Relaxed structures from a DFT study of interstitial C near the interface of nitrided SiO2 on the polar faces of 4H-SiC

They can include metastable forms and reference structures, such as a clean host or a free molecule. Learned potentials proposed many of the starting structures, and made any amorphous part.

A periodic cell (C84H3N13O62Si122, charge -2), relaxed in r2SCAN:
284
Lattice="11.0972 0 0 -0.4268 11.089 0 -0.4669 -0.38 26.8402" pbc="T T T"
C 7.998 0.688 0.511
C 2.036 2.04 0.712
C 3.31 7.271 0.71
C 0.237 7.921 0.696
C 10.14 2.924 0.764
C 6.354 6.508 0.774
N 10.602 10.914 0.805
N 5.007 1.362 0.905
N 7.101 3.602 0.945
C 1.225 5.035 0.869
N 8.397 8.777 0.882
N 5.426 9.55 0.87
N 2.482 10.222 0.934
N 4.204 4.271 0.975
N 9.268 5.827 0.978
Si 9.782 1.083 1.24
Si 6.686 1.894 1.35
Si 5.047 7.844 1.308
Si 2.017 8.532 1.346
Si 10.078 9.267 1.289
Si 7.128 10.001 1.264
Si 1.598 0.29 1.354
Si 3.768 2.572 1.38
Si 0.762 3.308 1.435
Si 8.785 4.133 1.422
Si 2.954 5.493 1.438
Si 8.068 7.07 1.419
Si 4.162 10.747 1.376
Si 5.856 4.76 1.457
Si -0.148 6.228 1.482
C 9.75 1.064 3.066
C 1.602 0.353 3.24
C 6.719 1.853 3.211
C 5.006 7.769 3.214
C 2.014 8.477 3.236
C 10.151 9.213 3.201
C 7.148 10.029 3.189
C 3.721 2.584 3.266
C 0.739 3.311 3.297
C 8.831 4.09 3.26
C 5.858 4.824 3.318
C 2.885 5.548 3.302
C -0.116 6.257 3.329
C 7.987 7.051 3.284
C 4.171 10.729 3.26
Si 8.476 2.3 3.812
Si 8.867 10.494 3.83
Si 6.32 0.169 3.886
Si 3.304 0.861 3.891
Si 0.287 1.573 3.872
Si 5.459 3.086 3.939
Si 2.441 3.808 3.918
Si 10.513 4.512 3.934
Si 4.585 6.057 3.916
Si 1.589 6.767 3.912
Si 9.698 7.521 3.905
Si 6.718 8.308 3.866
Si 3.728 9.008 3.871
Si 0.739 9.722 3.869
Si 7.559 5.304 3.953
C 8.891 1.979 5.456
C 6.296 0.21 5.794
C 3.327 0.865 5.793
C 0.432 1.526 5.776
C 7.826 2.9 5.76
C 5.229 3.173 5.812
C 2.355 3.846 5.803
C 10.472 4.551 5.817
C 7.469 5.516 5.821
C 4.54 6.098 5.802
C 1.571 6.782 5.806
C 9.695 7.502 5.798
C 6.678 8.368 5.776
C 3.717 9.021 5.782
C 0.756 9.705 5.777
C 8.911 10.358 5.753
Si 1.656 0.325 6.398
Si 9.869 0.94 6.387
Si 3.618 2.623 6.42
Si 0.658 3.298 6.39
Si 8.696 4.265 6.437
Si 5.808 4.863 6.417
Si 2.846 5.559 6.41
Si -0.146 6.272 6.406
Si 7.951 7.153 6.422
Si 4.994 7.81 6.411
Si 2.02 8.499 6.417
Si 10.159 9.189 6.409
Si 7.159 10.069 6.389
Si 4.174 10.747 6.408
Si 6.511 1.981 6.451
C 1.593 0.35 8.295
C 9.698 1.092 8.278
C 6.66 1.874 8.348
C 3.695 2.605 8.314
C 0.713 3.33 8.292
C 8.811 4.13 8.317
C 5.827 4.839 8.322
C 2.863 5.563 8.302
C -0.139 6.309 8.298
C 7.976 7.079 8.332
C 4.989 7.79 8.317
C 2.008 8.507 8.33
C 10.13 9.251 8.319
C 7.13 10.014 8.303
C 4.138 10.731 8.322
Si 10.069 2.846 8.839
Si -0.114 -0.111 8.939
Si 7.975 0.648 8.909
Si 2.008 2.075 8.893
Si 7.112 3.608 8.929
Si 4.127 4.329 8.945
Si 1.147 5.088 8.885
Si 9.259 5.828 8.946
Si 6.268 6.562 8.942
Si 8.413 8.795 8.943
Si 5.424 9.509 8.94
Si 4.97 1.372 8.957
Si 3.286 7.279 8.953
Si 0.295 8.017 8.953
Si 2.434 10.23 8.957
C 10.068 2.843 10.713
C 7.977 0.648 10.831
C 2.024 2.071 10.765
C 7.121 3.611 10.842
C 1.153 5.108 10.76
C 8.41 8.796 10.85
C -0.114 -0.095 10.855
C 4.969 1.372 10.86
C 4.133 4.333 10.869
C 9.262 5.821 10.857
C 6.268 6.556 10.852
C 3.274 7.275 10.874
C 0.277 8.021 10.876
C 5.409 9.495 10.856
C 2.419 10.23 10.882
Si 0.711 3.337 11.154
Si 9.697 1.152 11.429
Si 6.686 1.884 11.438
Si 8.851 4.075 11.431
Si 7.981 7.064 11.445
Si 1.581 0.397 11.506
Si 3.685 2.606 11.47
Si 5.853 4.832 11.48
Si 2.833 5.545 11.49
Si -0.129 6.283 11.493
Si 4.98 7.762 11.494
Si 1.98 8.499 11.495
Si 10.114 9.287 11.481
Si 7.114 10.016 11.454
Si 4.131 10.732 11.472
C 0.72 3.336 12.885
C 9.715 1.179 13.343
C 6.673 1.893 13.32
C 7.988 7.07 13.319
C 3.675 2.62 13.39
C 8.89 4.06 13.367
C 5.893 4.842 13.407
C 2.815 5.511 13.443
C 4.96 7.733 13.429
C 1.961 8.492 13.392
C 10.106 9.319 13.403
C 7.102 10.021 13.353
C 4.127 10.719 13.372
C 1.583 0.424 13.513
C -0.137 6.26 13.461
Si 0.346 1.846 13.907
Si 8.396 2.368 13.928
Si 2.199 3.744 13.899
Si -0.388 4.39 13.908
Si 7.652 5.34 13.931
Si 3.678 8.992 13.943
Si 8.798 10.564 13.95
Si 6.247 0.17 13.951
Si 3.324 0.896 14.02
Si 5.412 3.137 13.993
Si 9.668 7.591 13.965
Si 6.689 8.277 13.981
Si 4.543 5.974 14.062
Si 1.558 6.739 14.092
Si 0.71 9.753 14.081
C 0.721 3.309 15.208
H 6.702 8.275 15.465
O 8.381 2.202 15.575
O 7.944 5.46 15.555
O 3.486 8.95 15.573
O 8.551 10.747 15.594
N 6.295 0.417 15.705
O 3.631 0.978 15.653
O 4.547 5.696 15.713
N 9.504 7.782 15.686
N 5.371 3.113 15.764
N 0.732 9.44 15.84
N 1.625 6.805 15.882
Si 7.918 0.763 16.195
Si 5.054 1.474 16.301
H 0.705 3.284 16.298
Si 2.129 8.447 16.304
Si 8.981 6.329 16.441
Si 5.006 4.505 16.735
O 10.35 5.454 16.733
Si -0.626 8.783 16.71
Si 0.605 6.27 17.193
O 6.12 5.171 17.728
O 0.023 7.697 17.747
O 7.918 0.874 17.778
O 3.909 3.944 17.84
O 8.22 6.781 17.767
O 2.587 8.432 17.836
O 9.748 9.697 17.838
O 4.907 1.529 17.923
Si 6.872 6.35 18.531
O 1.161 5.668 18.62
O 5.948 7.675 18.694
O 0.291 0.655 18.82
Si 3.998 2.604 18.76
O 2.517 2 18.981
Si 10.012 10.482 19.22
Si 7.623 0.395 19.28
O 6.039 10.339 19.331
Si 2.469 8.862 19.371
O 2.084 10.433 19.39
Si 1.724 0.748 19.578
Si 5.539 8.837 19.748
O 9.012 -0.211 19.798
O 7.434 5.815 19.943
Si 0.683 6.383 20.038
O 3.95 8.783 20.004
O 7.4 1.749 20.129
O 10.14 6.223 20.124
O 1.434 7.845 20.108
O 4.63 2.831 20.22
O -0.375 9.813 20.553
Si 8.804 5.526 20.761
O 8.926 3.896 20.861
O 6.233 8.434 21.142
O 1.404 0.873 21.174
Si 7.917 2.711 21.341
O 1.195 5.653 21.394
Si 5.129 2.62 21.743
Si 0.208 10.671 21.831
O 6.55 3.389 21.907
O 5.444 1.072 22.126
O 7.599 10.411 22.136
O 8.573 6.14 22.224
O 8.656 1.822 22.474
Si 6.608 9.198 22.503
O 3.984 3.115 22.748
O 10.518 0.031 22.768
O 1.268 9.9 22.78
Si 8.961 0.315 22.997
Si 1.295 5.782 23.005
O 5.309 9.812 23.229
O 2.344 6.925 23.442
Si 5.284 0.243 23.515
O 1.841 4.37 23.539
Si 7.74 6.605 23.512
O 7.336 8.157 23.452
O 6.418 5.688 23.676
O -0.102 6.123 23.723
O 3.718 0.231 23.82
Si 3.188 3.655 24.045
Si 2.046 10.358 24.143
O 8.599 -0.015 24.547
O 4.603 7.309 24.634
O 6.144 0.88 24.741
O 4.212 4.673 24.767
Si 5.306 5.858 24.835
O 8.657 6.549 24.813
Si 3.011 7.522 24.787
O 2.604 9.063 24.899
O 1.516 0.129 25.098
O 2.655 2.52 25.056
Si 10.141 6.04 25.108
O -0.037 2.151 25.18
O 8.289 2.345 25.304
O 9.985 4.452 25.415
Si 7.599 0.856 25.513
Si 1.429 1.642 25.69
Si 9.746 2.896 25.808
O 2.572 6.703 26.116
O -0.247 7.121 26.114
O 6.124 5.883 26.21
H 0.798 4.662 26.619

A periodic cell (C84H3N13O62Si122, charge -2), relaxed in r2SCAN:
284
Lattice="11.0972 0 0 -0.4268 11.089 0 -0.4669 -0.38 26.8402" pbc="T T T"
C 7.983 0.706 0.546
C 2.023 2.051 0.708
C 3.29 7.285 0.711
C 0.209 7.943 0.696
C 10.132 2.928 0.779
C 6.339 6.518 0.762
N 5.005 1.375 0.926
C 1.205 5.053 0.863
N 8.374 8.799 0.862
N 5.404 9.562 0.871
N 2.45 10.244 0.94
N 10.546 10.964 0.886
N 7.092 3.611 0.956
N 4.178 4.279 0.952
N 9.252 5.825 0.974
Si 9.732 1.131 1.316
Si 5.031 7.849 1.315
Si 1.994 8.545 1.347
Si 10.04 9.286 1.301
Si 7.105 10.008 1.267
Si 1.574 0.316 1.367
Si 6.68 1.915 1.372
Si 3.754 2.587 1.372
Si 0.757 3.325 1.431
Si 8.781 4.138 1.434
Si 5.831 4.774 1.446
Si 2.935 5.505 1.436
Si 8.055 7.08 1.412
Si 4.142 10.756 1.378
Si -0.17 6.244 1.48
C 1.575 0.369 3.249
C 9.683 1.128 3.208
C 4.994 7.77 3.219
C 1.991 8.491 3.237
C 10.125 9.234 3.209
C 7.126 10.034 3.185
C 6.711 1.869 3.254
C 3.7 2.582 3.254
C 0.742 3.323 3.291
C 8.849 4.092 3.265
C 5.811 4.819 3.279
C 2.865 5.559 3.292
C -0.128 6.283 3.325
C 7.992 7.059 3.253
C 4.141 10.732 3.258
Si 8.836 10.482 3.846
Si 6.279 0.155 3.888
Si 3.281 0.867 3.895
Si 0.294 1.595 3.885
Si 8.414 2.373 3.909
Si 5.416 3.1 3.92
Si 2.446 3.822 3.913
Si 10.53 4.549 3.921
Si 4.573 6.055 3.932
Si 1.577 6.776 3.914
Si 9.668 7.528 3.905
Si 6.711 8.287 3.886
Si 3.712 9.002 3.878
Si 0.716 9.731 3.875
Si 7.486 5.303 3.991
C 7.543 4.538 5.687
C 7.111 5.978 5.69
C 6.251 0.201 5.787
C 3.263 0.849 5.79
C 0.31 1.584 5.782
C 8.471 2.189 5.792
C 5.325 3.065 5.785
C 2.428 3.818 5.798
C 10.577 4.537 5.808
C 4.45 6.064 5.796
C 1.532 6.79 5.803
C 9.686 7.543 5.8
C 6.641 8.457 5.779
C 3.694 9.005 5.781
C 0.723 9.73 5.776
C 8.85 10.435 5.759
Si 1.58 0.352 6.395
Si 9.722 1.029 6.398
Si 6.696 1.926 6.392
Si 3.689 2.575 6.402
Si 0.747 3.315 6.405
Si 8.937 3.882 6.442
Si 5.838 4.835 6.375
Si 2.814 5.56 6.407
Si -0.168 6.287 6.407
Si 4.993 7.763 6.394
Si 1.998 8.503 6.412
Si 10.128 9.238 6.407
Si 7.103 10.091 6.405
Si 4.137 10.732 6.401
Si 7.94 7.277 6.452
C 1.591 0.36 8.288
C 9.709 1.092 8.293
C 6.713 1.878 8.303
C 3.728 2.6 8.295
C 0.746 3.325 8.302
C 8.868 4.072 8.314
C 5.857 4.832 8.296
C 2.866 5.558 8.3
C -0.131 6.305 8.293
C 7.999 7.086 8.345
C 4.995 7.782 8.305
C 2.007 8.509 8.323
C 10.13 9.262 8.316
C 7.133 10.021 8.316
C 4.144 10.731 8.312
Si -0.104 -0.111 8.942
Si 7.992 0.648 8.931
Si 5.007 1.376 8.924
Si 2.043 2.075 8.89
Si 10.115 2.825 8.889
Si 7.14 3.609 8.898
Si 4.158 4.332 8.92
Si 1.163 5.089 8.889
Si 9.272 5.81 8.915
Si 6.28 6.551 8.906
Si 3.295 7.275 8.94
Si 0.295 8.017 8.945
Si 5.427 9.499 8.932
Si 2.438 10.233 8.946
Si 8.422 8.797 8.957
C 10.101 2.829 10.742
C 7.997 0.645 10.843
C 5.002 1.37 10.836
C 2.052 2.067 10.761
C 7.146 3.605 10.825
C 1.167 5.105 10.761
C 9.275 5.806 10.837
C 6.283 6.553 10.834
C 5.422 9.49 10.849
C -0.097 -0.097 10.857
C 4.154 4.332 10.852
C 3.286 7.273 10.864
C 0.286 8.018 10.869
C 8.424 8.797 10.856
C 2.432 10.229 10.872
Si 0.743 3.333 11.162
Si 9.718 1.144 11.446
Si 6.708 1.886 11.435
Si 8.87 4.067 11.43
Si 7.994 7.054 11.43
Si 1.6 0.395 11.503
Si 3.715 2.605 11.455
Si 5.875 4.83 11.462
Si 2.853 5.542 11.479
Si -0.119 6.277 11.483
Si 4.996 7.754 11.481
Si 1.993 8.496 11.485
Si 10.128 9.284 11.484
Si 7.126 10.011 11.457
Si 4.15 10.731 11.457
C 0.746 3.331 12.89
C 6.691 1.89 13.317
C 8.005 7.063 13.308
C 9.734 1.173 13.354
C 3.698 2.615 13.378
C 8.908 4.055 13.366
C 5.911 4.838 13.396
C 2.833 5.507 13.435
C 4.976 7.728 13.419
C 1.975 8.489 13.383
C 10.122 9.316 13.403
C 7.116 10.016 13.354
C 4.144 10.717 13.36
C 1.601 0.42 13.509
C -0.122 6.256 13.454
Si 6.261 0.166 13.947
Si 0.368 1.842 13.912
Si 8.414 2.365 13.93
Si 2.224 3.741 13.898
Si -0.367 4.386 13.906
Si 7.668 5.336 13.924
Si 3.693 8.987 13.932
Si 3.342 0.893 14.01
Si 5.431 3.134 13.986
Si 9.683 7.585 13.96
Si 6.705 8.268 13.973
Si 8.811 10.557 13.955
Si 4.561 5.97 14.051
Si 1.574 6.734 14.082
Si 0.727 9.749 14.077
C 0.744 3.307 15.211
O 7.953 5.459 15.55
H 6.718 8.259 15.456
O 3.644 0.975 15.644
O 8.393 2.198 15.578
O 3.499 8.944 15.564
O 8.559 10.74 15.598
N 6.305 0.414 15.701
O 4.559 5.691 15.704
N 9.516 7.779 15.681
N 5.383 3.11 15.758
N 0.747 9.435 15.836
N 1.637 6.799 15.875
Si 7.927 0.76 16.195
Si 5.064 1.472 16.294
H 0.728 3.284 16.301
Si 2.143 8.441 16.296
Si 8.989 6.328 16.436
Si 5.015 4.501 16.729
O 10.356 5.451 16.728
Si -0.612 8.78 16.705
Si 0.615 6.264 17.186
O 6.123 5.173 17.724
O 0.036 7.692 17.741
O 7.922 0.875 17.779
O 3.918 3.939 17.835
O 8.223 6.783 17.76
O 2.602 8.427 17.83
O 9.764 9.692 17.837
O 4.913 1.524 17.917
Si 6.875 6.353 18.525
O 1.163 5.662 18.618
O 5.952 7.678 18.694
O 0.283 0.658 18.828
Si 4.001 2.596 18.753
O 2.517 1.994 18.969
Si 10.012 10.476 19.221
Si 7.623 0.391 19.279
O 6.031 10.344 19.326
Si 2.47 8.859 19.363
O 2.076 10.428 19.378
Si 1.723 0.746 19.572
Si 5.538 8.841 19.746
O 9.005 -0.235 19.795
O 7.433 5.814 19.937
Si 0.681 6.382 20.032
O 3.949 8.785 20.004
O 7.408 1.741 20.137
O 10.137 6.222 20.117
O 1.434 7.842 20.1
O 4.627 2.813 20.218
O -0.375 9.815 20.559
Si 8.801 5.526 20.757
O 8.923 3.896 20.864
O 6.234 8.447 21.142
O 1.411 0.873 21.171
Si 7.914 2.711 21.346
O 1.182 5.658 21.395
Si 5.123 2.618 21.743
Si 0.206 10.679 21.833
O 6.543 3.39 21.902
O 5.443 1.075 22.145
O 8.567 6.144 22.218
O 7.598 10.422 22.154
O 8.649 1.832 22.491
Si 6.607 9.204 22.507
O 3.972 3.116 22.741
O 10.517 0.045 22.77
O 1.264 9.907 22.785
Si 8.961 0.326 23.012
Si 1.278 5.784 23.006
O 5.306 9.812 23.236
O 2.32 6.932 23.444
Si 5.282 0.242 23.531
O 1.829 4.373 23.535
Si 7.728 6.604 23.504
O 7.335 8.159 23.451
O 6.399 5.696 23.66
O -0.118 6.119 23.73
O 3.716 0.231 23.838
Si 3.177 3.658 24.038
Si 2.038 10.362 24.15
O 8.604 -0.003 24.567
O 4.584 7.314 24.623
O 6.141 0.869 24.765
O 4.199 4.677 24.758
Si 5.291 5.865 24.824
O 8.636 6.533 24.811
Si 2.993 7.525 24.787
O 2.588 9.066 24.91
O 2.641 2.522 25.048
O 1.501 0.131 25.103
Si 10.122 6.039 25.113
O -0.053 2.152 25.181
O 8.274 2.354 25.32
O 9.976 4.45 25.429
Si 7.596 0.862 25.533
Si 1.415 1.648 25.686
Si 9.735 2.895 25.82
O 2.556 6.708 26.117
O -0.279 7.136 26.116
O 6.11 5.896 26.197
H 0.78 4.677 26.613

A periodic cell (C84H3N13O62Si122, charge -1, net moment 1 μB), relaxed in r2SCAN:
284
Lattice="11.0972 0 0 -0.4268 11.089 0 -0.4669 -0.38 26.8402" pbc="T T T"
C 7.985 0.726 0.51
C 2.026 2.082 0.711
C 3.295 7.309 0.697
C 0.227 7.984 0.669
C 10.136 2.963 0.751
C 6.348 6.544 0.757
N 4.991 1.397 0.89
N 7.089 3.638 0.912
C 1.217 5.082 0.857
N 9.274 5.915 0.897
N 8.38 8.833 0.869
N 5.407 9.589 0.865
N 2.453 10.274 0.935
N 10.563 10.99 0.854
N 4.194 4.306 0.97
Si 9.738 1.145 1.268
Si 6.672 1.925 1.311
Si 8.786 4.223 1.32
Si 5.033 7.876 1.289
Si 2.001 8.578 1.326
Si 10.058 9.32 1.28
Si 7.106 10.042 1.253
Si 1.577 0.346 1.363
Si 3.76 2.608 1.367
Si 0.757 3.354 1.421
Si 5.848 4.795 1.433
Si 2.946 5.533 1.429
Si -0.149 6.292 1.446
Si 8.063 7.125 1.382
Si 4.138 10.784 1.361
C 9.675 1.137 3.148
C 8.861 4.227 3.126
C 6.722 1.869 3.185
C 4.996 7.788 3.202
C 2.001 8.519 3.222
C 10.133 9.263 3.194
C 7.125 10.052 3.186
C 4.141 10.755 3.247
C 1.566 0.404 3.254
C 3.729 2.606 3.266
C 0.741 3.346 3.29
C 5.864 4.839 3.3
C 2.884 5.576 3.295
C -0.107 6.322 3.295
C 7.988 7.099 3.257
Si 8.451 2.493 3.672
Si 8.837 10.508 3.834
Si 6.281 0.172 3.874
Si 3.28 0.886 3.891
Si 0.25 1.626 3.892
Si 5.474 3.091 3.909
Si 2.454 3.834 3.911
Si 10.541 4.586 3.895
Si 7.572 5.358 3.89
Si 4.59 6.069 3.903
Si 1.597 6.809 3.899
Si 9.7 7.561 3.893
Si 6.704 8.323 3.854
Si 3.713 9.024 3.861
Si 0.723 9.758 3.867
C 8.576 2.887 5.336
C 8.859 10.37 5.746
C 6.195 0.077 5.782
C 3.276 0.872 5.793
C 0.262 1.591 5.798
C 5.449 3.076 5.811
C 2.438 3.828 5.799
C 10.62 4.668 5.786
C 7.54 5.455 5.783
C 4.583 6.054 5.793
C 1.614 6.814 5.793
C 9.707 7.526 5.787
C 6.678 8.312 5.765
C 3.695 8.987 5.774
C 0.733 9.735 5.774
C 8.269 1.81 6.177
Si 8.878 4.293 6.33
Si 1.572 0.37 6.404
Si 3.72 2.6 6.415
Si 0.704 3.342 6.395
Si 5.88 4.827 6.408
Si 2.877 5.56 6.407
Si -0.084 6.342 6.407
Si 7.972 7.118 6.41
Si 4.992 7.78 6.409
Si 2.012 8.515 6.42
Si 10.138 9.213 6.409
Si 7.114 10.003 6.395
Si 4.098 10.696 6.414
Si 9.746 0.915 6.504
Si 6.552 1.738 6.547
C 8.817 4.074 8.228
C 1.584 0.35 8.297
C 3.716 2.594 8.305
C 0.724 3.329 8.287
C 5.847 4.817 8.307
C 2.874 5.554 8.295
C -0.129 6.305 8.293
C 7.981 7.052 8.314
C 4.989 7.771 8.311
C 2.002 8.501 8.33
C 10.128 9.242 8.321
C 7.122 9.991 8.306
C 4.121 10.712 8.327
C 9.724 1.042 8.372
C 6.635 1.828 8.417
Si 10.083 2.819 8.848
Si 2.018 2.071 8.893
Si 7.12 3.578 8.921
Si 4.141 4.318 8.945
Si 1.158 5.083 8.887
Si 9.263 5.794 8.916
Si 6.272 6.542 8.937
Si 8.414 8.77 8.946
Si 5.414 9.489 8.949
Si 7.977 0.613 8.964
Si 4.949 1.346 8.998
Si 3.285 7.27 8.955
Si 0.291 8.007 8.963
Si 2.423 10.22 8.967
Si -0.521 10.949 8.989
C 10.073 2.828 10.714
C 2.03 2.057 10.763
C 7.133 3.587 10.832
C 1.16 5.093 10.757
C 9.265 5.789 10.831
C 6.271 6.537 10.842
C 8.412 8.773 10.849
C -0.1 -0.121 10.887
C 7.979 0.618 10.862
C 4.961 1.348 10.885
C 4.141 4.316 10.864
C 3.275 7.259 10.871
C 0.276 8.003 10.878
C 5.408 9.476 10.86
C 2.417 10.213 10.888
Si 0.718 3.323 11.158
Si 9.705 1.132 11.445
Si 8.856 4.053 11.437
Si 7.986 7.037 11.438
Si 1.59 0.381 11.527
Si 6.686 1.862 11.451
Si 3.686 2.591 11.484
Si 5.861 4.812 11.478
Si 2.839 5.529 11.492
Si -0.127 6.261 11.49
Si 4.982 7.741 11.497
Si 1.98 8.481 11.502
Si 10.117 9.263 11.5
Si 7.114 9.987 11.473
Si 4.128 10.709 11.49
C 0.724 3.317 12.887
C 6.676 1.875 13.326
C 7.994 7.046 13.311
C 9.72 1.162 13.351
C 3.677 2.605 13.397
C 8.893 4.041 13.364
C 5.898 4.822 13.401
C 2.818 5.493 13.438
C 4.964 7.712 13.425
C 1.963 8.473 13.393
C 10.107 9.298 13.412
C 7.105 9.996 13.364
C 4.13 10.697 13.383
C 1.589 0.407 13.523
C -0.136 6.24 13.454
Si 0.35 1.83 13.916
Si 8.4 2.35 13.935
Si 2.202 3.728 13.905
Si -0.384 4.372 13.91
Si 7.656 5.32 13.932
Si 3.68 8.969 13.949
Si 6.25 0.149 13.964
Si 3.329 0.879 14.033
Si 5.416 3.12 14
Si 9.671 7.569 13.97
Si 6.694 8.249 13.984
Si 8.8 10.544 13.961
Si 4.546 5.954 14.059
Si 1.559 6.719 14.093
Si 0.714 9.733 14.09
C 0.723 3.296 15.21
H 6.706 8.233 15.466
O 8.386 2.189 15.579
O 7.945 5.441 15.552
O 3.488 8.921 15.576
O 8.554 10.732 15.601
N 6.301 0.403 15.712
O 3.638 0.964 15.661
O 4.549 5.679 15.706
N 9.504 7.761 15.687
N 5.377 3.1 15.766
N 0.735 9.417 15.843
N 1.624 6.781 15.878
Si 7.924 0.751 16.205
Si 5.061 1.463 16.311
H 0.707 3.273 16.3
Si 2.131 8.421 16.309
Si 8.98 6.308 16.445
Si 5.007 4.493 16.738
O 10.349 5.432 16.729
Si -0.625 8.763 16.715
Si 0.605 6.245 17.194
O 6.114 5.165 17.729
O 0.025 7.674 17.745
O 7.922 0.869 17.785
O 3.903 3.933 17.832
O 8.217 6.766 17.765
O 2.591 8.403 17.838
O 9.752 9.679 17.842
O 4.913 1.523 17.93
Si 6.867 6.345 18.534
O 1.161 5.648 18.621
O 5.948 7.672 18.695
O 0.282 0.645 18.824
Si 3.994 2.596 18.759
O 2.515 1.986 18.971
Si 10.009 10.467 19.224
Si 7.621 0.386 19.286
O 6.03 10.337 19.33
Si 2.467 8.848 19.369
O 2.075 10.417 19.373
Si 1.722 0.735 19.57
Si 5.534 8.835 19.748
O 9.006 -0.235 19.8
O 7.428 5.811 19.945
Si 0.682 6.372 20.035
O 3.946 8.778 20.007
O 7.403 1.739 20.138
O 10.139 6.216 20.119
O 1.431 7.833 20.107
O 4.62 2.833 20.219
O -0.375 9.804 20.561
Si 8.802 5.523 20.757
O 8.924 3.894 20.863
O 6.229 8.44 21.144
O 1.414 0.861 21.169
Si 7.915 2.711 21.341
O 1.192 5.645 21.395
Si 5.123 2.628 21.739
Si 0.209 10.669 21.831
O 6.547 3.39 21.905
O 5.429 1.079 22.129
O 7.591 10.424 22.145
O 8.574 6.145 22.219
O 8.654 1.831 22.484
Si 6.603 9.206 22.503
O 3.981 3.131 22.747
O 10.521 0.038 22.767
O 1.264 9.905 22.794
Si 8.965 0.323 22.994
Si 1.291 5.79 23.001
O 5.305 9.818 23.235
O 2.345 6.934 23.435
Si 5.279 0.25 23.515
Si 7.735 6.615 23.498
O 7.334 8.167 23.452
O 1.833 4.384 23.556
O 6.408 5.703 23.664
O -0.102 6.147 23.721
O 3.717 0.236 23.843
Si 3.188 3.671 24.041
Si 2.041 10.365 24.153
O 8.611 0.002 24.553
O 4.596 7.327 24.647
O 6.145 0.891 24.741
O 4.208 4.689 24.771
Si 5.301 5.874 24.823
O 8.645 6.552 24.807
Si 3.001 7.532 24.78
O 2.589 9.069 24.919
O 1.516 0.139 25.117
O 2.664 2.534 25.061
Si 10.134 6.066 25.098
O -0.031 2.163 25.166
O 8.291 2.37 25.299
O 9.999 4.471 25.412
Si 7.602 0.878 25.496
Si 1.434 1.66 25.681
Si 9.757 2.912 25.782
O 2.556 6.712 26.112
O -0.259 7.172 26.094
O 6.125 5.899 26.2
H 0.802 4.697 26.607
